First-principles data

compound	symmetry	system	theory	remark	result	experimental value
Sn3Se4Te2	P-6m2	-	HSE06+D3(BJ)	doubtful	density of states within about 0.2 eV of the Fermi energy 0.338 states/eV per atom	-
vanadium nickel silicide (VNi2Si)	P21/m	pressure: 15 GPa	WC	-	density of states within about 0.2 eV of the Fermi energy 0.663 states/eV per atom	-
Hf-Ir compound HfIr	P4/mmm	-	sX-LDA	-	density of states within about 0.2 eV of the Fermi energy 0.692 states/eV per atom; average Fermi velocity 6.071 10⁵ m/s	-
niobium molybdenum carbide (Nb4Mo2C3)	P3m1	-	DFT-PBEsol	-	density of states within about 0.2 eV of the Fermi energy 0.432 states/eV per atom	-
zirconium sulfide (ZrS)	P4/nmm	-	HSE12s	-	density of states within about 0.2 eV of the Fermi energy 0.515 states/eV per atom; average Fermi velocity 5.839 10⁵ m/s	-
Sr-Zn compound Sr3Zn	P4/mmm	+3% biaxial strain parallel to (001)	SCAN	-	density of states within about 0.2 eV of the Fermi energy 0.980 states/eV per atom; average Fermi velocity 3.433 10⁵ m/s	-
AlGa3AsSb3	P3m1	+1% biaxial strain parallel to (0001)	DFT-r2SCAN	-	density of states within about 0.2 eV of the Fermi energy 0.029 states/eV per atom; energy relative to the unstrained structure 2.169 meV atom⁻¹; mean in-plane normal stress in the tension-positive convention 1.290 GPa	-
Mg-Pd-In compound Mg5PdIn2	I4/mmm	-	DFT-PBEsol	doubtful	density of states within about 0.2 eV of the Fermi energy 0.331 states/eV per atom	-
Mo-Cu compound MoCu3	P63/mmc	fixed MoCo3 cell	DFT-PBEsol	-	density of states within about 0.2 eV of the Fermi energy 0.716 states/eV per atom	-
ZrRhPdCu	Pmmm	-	r2SCAN+SOC	-	density of states within about 0.2 eV of the Fermi energy 0.206 states/eV per atom	-
platinum zinc antimonide (Pt6ZnSb)	P4/mmm	+2.4% (001) biaxial strain, out-of-plane dimension fixed	DFT-PBEsol	-	density of states within about 0.2 eV of the Fermi energy 0.582 states/eV per atom; energy relative to the unstrained structure 26.04 meV atom⁻¹; mean in-plane normal stress in the tension-positive convention 10.56 GPa	-
Mo-Cu compound MoCu	Pm-3m	-	optB88-vdW	-	density of states within about 0.2 eV of the Fermi energy 1.149 states/eV per atom; average Fermi velocity 4.484 10⁵ m/s	-
barium gallium germanide (Ba3Ga2Ge2)	Immm	-	DFT-PBEsol	-	density of states within about 0.2 eV of the Fermi energy 0.452 states/eV per atom	-
V7Ru	I4/mmm	-4.5% uniaxial strain along [001], other dimensions held	SOGGA11	-	density of states within about 0.2 eV of the Fermi energy 1.115 states/eV per atom; energy relative to the unstrained structure 28.80 meV atom⁻¹; stress along the uniaxial loading direction (positive for tension) -14.47 GPa	-
TaRh	Pm-3m	on the lattice of ScRh	WC	-	density of states within about 0.2 eV of the Fermi energy 1.465 states/eV per atom; average Fermi velocity 4.213 10⁵ m/s	-
Mg-Pt-Rh compound Mg4PtRh	Cmmm	-	SCAN	-	density of states within about 0.2 eV of the Fermi energy 0.225 states/eV per atom	-
TiVCSi	P-3m1	-1.6% uniaxial strain along [0001]	DFT (LDA)	-	density of states within about 0.2 eV of the Fermi energy 0.446 states/eV per atom	-
Cu-Ni-Al compound Cu2NiAl3	P4/mmm	-	DFT-r2SCAN	-	density of states within about 0.2 eV of the Fermi energy 0.193 states/eV per atom	-
tin telluride (SnTe2)	P63mc	-1% biaxial strain parallel to (0001)	DFT (LDA)	doubtful: it relaxed to a cell whose proportions differ from the given one's by over 8%	density of states within about 0.2 eV of the Fermi energy 0.520 states/eV per atom; energy relative to the unstrained structure 1.326 meV atom⁻¹; mean in-plane normal stress in the tension-positive convention -0.659 GPa	-
B20 MnSi	P213	-0.5% biaxial strain in the (110) plane	DFT-PBEsol	-	density of states within about 0.2 eV of the Fermi energy 0.701 states/eV per atom; spin polarization P close to the Fermi level -32.19 %; highest spin moment of any atom 0.924 μ_B; energy relative to the unstrained structure 0.915 meV atom⁻¹; mean in-plane normal stress in the tension-positive convention -2.414 GPa	unstrained MnSi (cubic B20, P213): ordered moment 0.4 μB (for Mn, helimagnetic ordered state)
PbGe9	I-4m2	+1% biaxial strain in the (100) plane	DFT-PBEsol	-	density of states within about 0.2 eV of the Fermi energy 0.103 states/eV per atom; energy relative to the unstrained structure 1.459 meV atom⁻¹; mean in-plane normal stress in the tension-positive convention 1.045 GPa	-
Hf-Ti-Cu compound Hf2Ti2Cu3	P3m1	-	DFT-r2SCAN	-	density of states within about 0.2 eV of the Fermi energy 1.173 states/eV per atom	-
osmium cobalt germanide (Os2CoGe)	F-43m	-	WC	-	density of states within about 0.2 eV of the Fermi energy 1.290 states/eV per atom; average Fermi velocity 2.420 10⁵ m/s; spin polarization P close to the Fermi level -33.12 %; highest spin moment of any atom 1.309 μ_B	-
NbGeO4	I-4	-	optB86b-vdW	-	density of states within about 0.2 eV of the Fermi energy 0.526 states/eV per atom	-